First-principles data

According to r2SCAN meta-GGA, monoclinic Nb3CN2 in Cm, No. 8 has an electron-phonon interaction constant lambda of 0.344 and an electron mean free path at 300 K of 5.947 nm. At the r2SCAN meta-GGA level, rhombohedral Al5In2As4P3 in R3m, No. 160 shows a CBM effective mass of 0.35 mₑ. At the r2SCAN meta-GGA level, Ga7P2As2Sb3 in R3m shows a lowest ω_opt(Γ) (< 0 if imaginary) of 32.02 cm-1. According to HSE06 hybrid DFT, tetragonal In3Ti in I4/mmm, No. 139 has an average DOS within approximately ±0.2 eV of the Fermi level of 0.371 states/eV per atom, a ⟨v_F⟩ of 6.207 10⁵ m/s, a shear modulus (VRH average) of 46.06 GPa, an E_Hill of 116.8 GPa, an elastic constant C11 of 137.3 GPa and an elastic constant C12 of 79.33 GPa.